Calculated properties

Zn4Hg4TeSSe6 in Pm by MACE-MPA-0 (machine-learned potential) => atomic volume 27.4 Å^3/atom